Task: estimate the SevenNet-0 (machine-learned potential) result for Na4NpO5 (I4/m).
Answer: elastic modulus C44 37.16 GPa, Poisson's ratio ν_H in the Hill approximation 0.236, longitudinal acoustic velocity (polycrystalline average) 4.177 km/s, transverse wave speed c_T in a polycrystalline solid 2.455 km/s and elastic-constant Debye temperature T_D 338.6 K